low-density amorphous InGaZnO₄ (5.53 g/cm³), O atom (neighbours Ga at 1.85 Å (which has 4 O), In at 2.08 Å (5 O), In at 2.09 Å (5 O)), non-defective cell, melt-quench realization 3, spectrum broadened by 1 eV, photon energies calibrated using the experimental ZnO peak by r²SCAN with a full core hole (remark: not checked against measurements; a learned potential made the glass) -> X-ray absorption cross-section σ at O K-edge peak 1 of 3 0.89 Mb, X-ray absorption cross-section σ at the 2nd of 3 O K-edge peaks 0.70 Mb, σ_abs at the 3rd of 3 O K-edge peaks 0.53 Mb
Ga₂O₃ (amorphous), O atom (neighbours Ga at 1.85 Å (which has 4 O), Ga at 1.86 Å (4 O), Ga at 1.88 Å (4 O)), non-defective cell, melt-quench realization 2, spectrum broadened by 1 eV, photon energies calibrated using the experimental ZnO peak by LAK with a full core hole on r²SCAN geometries (remark: not checked against measurements; a learned potential made the glass) -> X-ray absorption cross-section σ at O K-edge peak 1 of 3 1.23 Mb, X-ray absorption cross-section σ at the 2nd of 3 O K-edge peaks 0.76 Mb, σ_abs at the 3rd of 3 O K-edge peaks 0.78 Mb
amorphous In-Ga-Zn oxide (In:Ga:Zn = 2:2:1), O atom (of a hydroxyl; neighbours Ga at 1.89 Å (which has 4 O), In at 2.17 Å (6 O); H at 0.994 Å; 0.99 Å from the defect) at interstitial H (charge +1; as a hydroxyl; nearest metals Ga at 2.4 Å, In at 2.5 Å, Ga at 2.7 Å, Ga at 2.8 Å and In at 3.2 Å), 1 eV broadening, energy scale calibrated to ZnO's measured peak by LAK with a full core hole on r²SCAN geometries (remark: not checked against measurements; a learned potential made the glass) -> X-ray absorption cross-section σ at O K-edge peak 1 of 2 1.01 Mb, X-ray absorption cross-section σ at the 2nd of 2 O K-edge peaks 1.42 Mb
amorphous InGaZnO_x (In/Ga/Zn molar ratio 4/2/3), O atom (neighbours Zn at 1.94 Å (which has 4 O), In at 2.09 Å (6 O), In at 2.15 Å (6 O), Zn at 2.17 Å (5 O)), non-defective cell, melt-quench realization 2, spectrum broadened by 1 eV, photon energies calibrated using the experimental ZnO peak by r²SCAN with half a core hole (remark: not checked against measurements; a learned potential made the glass) -> X-ray absorption cross-section σ at O K-edge peak 1 of 3 0.88 Mb, X-ray absorption cross-section σ at the 2nd of 3 O K-edge peaks 1.02 Mb, σ_abs at the 3rd of 3 O K-edge peaks 0.95 Mb